Co13Ni3 [Amm2, orthorhombic], neutral cobalt on the nickel site (next to 9 Co and 3 Ni), cell size N_atoms = 32 / EV93 / density of states within about 0.4 eV of the Fermi energy: 0.900 states/eV per atom / spin polarisation of the electronic states near the Fermi level: -68.21 % / total spin moment per cell: 47.84 μ_B / max. atomic spin moment ms: 1.701 μ_B